{"formula": "rhombohedral Pb4CdSTe4", "sg": "R-3m", "xc": "r²SCAN", "E_form [eV/atom]": -0.51}